Calculated properties

| compound | functional | remark | Γ_hop per path in the easiest direction at 25 °C [s⁻¹] | Γ_hop per path in the easiest direction at 100 °C [s⁻¹] | Γ_hop per path in the easiest direction at 250 °C [s⁻¹] | Γ_hop per path in the easiest direction at 400 °C [s⁻¹] |
|---|---|---|---|---|---|---|
| isolated Ni adatom on Rh(111) | transition-state theory on r2SCAN+rVV10 with PBEsol's prefactor | this method missed its lab check on barriers; the slab's magnetism may be an artefact | 1.6e+09 | 7e+09 | 3.7e+10 | 9.4e+10 |
| isolated Pt adatom on strained Cu(100) (in-plane εxx = εyy = −1.5%) | transition-state theory on PBEsol with r2SCAN+rVV10's prefactor | not checked against measurements | 0.00011 | 0.22 | 1200 | 150000 |
| isolated N adatom on Au(111) | transition-state theory on RPBE with r2SCAN+rVV10's prefactor | the same calculation in r2SCAN+rVV10 missed its lab check on barriers | 830 | 88000 | 1.8e+07 | 3.4e+08 |
| a single Fe adatom on Ru(0001), with a full layer of H in fcc hollows | transition-state theory on RPBE with r2SCAN+rVV10's prefactor | the same calculation in r2SCAN+rVV10 missed its lab check on barriers | 510000 | 1.2e+07 | 4.6e+08 | 3.4e+09 |
| single Os atom adsorbed on monolayer 1T-ZrS2 | transition-state theory on rev-vdW-DF2 | the same calculation in r2SCAN+rVV10 missed its lab check on barriers; the prefactor is assumed, and may be tenfold off | 4.2 | 1500 | 1.3e+06 | 5.7e+07 |
| a single Bi adatom on Mo(211) | transition-state theory on RPBE with r2SCAN+rVV10's prefactor | the same calculation in r2SCAN+rVV10 missed its lab check on barriers | 830000 | 1.4e+07 | 3.7e+08 | 2.3e+09 |
| a single Pt adatom on Ti(0001) under 1.5% of biaxial tension | transition-state theory on PBEsol | not checked against measurements | 7.4e+07 | 6e+08 | 6.4e+09 | 2.4e+10 |